DFT results

formula & space group & functional & remark & ΔH_f [eV atom⁻¹] \\
\hline
Nb3VO8 & Cmmm & vdW-DF & not the ground state; doubtful: it includes the strain energy of another functional's geometry & -2.77 \\
Y2TlP3 & P-6m2 & PET-OMAD-S (machine-learned potential) & - & -0.80 \\
orthorhombic In₂AlSb₃ & Imm2, no. 44 & DFT-r2SCAN & - & -0.25 \\
rhombohedral Sr₃MnSnO₆ & R-3c, no. 167 & PBE+U & - & -2.69 \\
rhombohedral Ba₂ScTaS₆ & R-3, no. 148 & PET-OMat-S (machine-learned potential) & - & -1.68 \\
rhombohedral ordered Ga₀.₄Al₀.₆As & R3m, no. 160 & DFT-PBEsol & - & -0.39 \\
trigonal RuZrTiN₃ & P3m1, no. 156 & RPBE & doubtful: it includes the strain energy of another functional's geometry & -0.75 \\
orthorhombic PtNi₂GaAl₂ & Cmmm, no. 65 & PET-OMat-S (machine-learned potential) & - & -0.60 \\